Computed values

Task: estimate the r2SCAN+U result for NiTl₃K₃F₈ (R3̄m, No. 166).
Answer: heat of formation -2.4 eV per atom

Task: estimate the r²SCAN result for Zr₃Sc₂C₄ (C2/m, No. 12).
Answer: heat of formation -0.8 eV per atom